Computed values

rev-vdW-DF2 run on Ag3TaSSe3 (R3m) finished: bulk modulus K = 22 GPa
PBEsol run on Zn2Pt5Cu (I4/mmm) finished: bulk modulus K = 231 GPa
PBEsol run on HgGa4Sb4Te (R3m) finished: bulk modulus K = 49 GPa
HSE12s run on In2B2P3As (P-4m2) finished: bulk modulus K = 102 GPa
PBEsol run on VTaP2 (vanadium tantalum phosphide) (P-3m1) finished: bulk modulus K = 199 GPa
r2SCAN run on BaSrRhNiO6 (F-43m) finished: bulk modulus K = 150 GPa
PET-OMat-S (machine-learned potential) run on NbCo4Ag (F-43m) finished: bulk modulus K = 170 GPa
r2SCAN run on intermetallic WPt3 (P4/mmm) finished: bulk modulus K = 283 GPa
PBEsol run on NbVMo2 (Fm-3m) finished: bulk modulus K = 235 GPa
r2SCAN run on BaAs2P (C2/m) finished: bulk modulus K = 42 GPa
PBEsol run on Na2Mg2SbBi (P4mm) finished: bulk modulus K = 27 GPa
PET-OMAD-S (machine-learned potential) run on Nb5MoC3N3 (P3m1) finished: bulk modulus K = 302 GPa